First-principles data

According to r²SCAN+rVV10, Ac₃SbAsN (P2₁/c, #14) has a shear modulus G of 29 GPa and a Young modulus of 74 GPa. According to r²SCAN+rVV10, BaZn₂Sb₂ (Pnma, #62) has an average volume per atom of 27.4 Å^3/atom. According to r2SCAN, Sr₂CoTaO₆ (P6̄2c, #190) has a theoretical band gap of 2.12 eV. At the HSE06 level, BaCdSiTe₄ (P4/nbm, #125) shows a theoretical direct gap Eg^dir of 1.89 eV and a theoretical band gap with SOC of 1.47 eV. According to BEEF-vdW, on RPBE's structures, Ti₈P₉(131̄) (C2/m, #12) has a CO adsorption energy (BEEF-vdW) of -0.91 eV. According to G0W0 with spin-orbit coupling, FrCdAs (P4/nmm) has a theoretical band gap of 0.66 eV. According to r2SCAN, inverse trirutile Cr₂WO₆(110) has an E_surf of 1.26 J m-2. At the r2SCAN level, La₂Pt₅B₂ (P4/mmm, #123) shows a D_calc of 13.65 g/cc, an energy relative to competing phases of 197 meV per atom, a cohesive energy Ec of 6.20 eV atom⁻¹ and a DOS at the Fermi level of 0.31 per eV per atom.